DFT results

PBEsol gives ZrSc$_2$BaO$_6$ (P2$_1$/c) a ⟨d$_{NN}$⟩ (Ba site, 4-fold coordination) of 2.689 Å.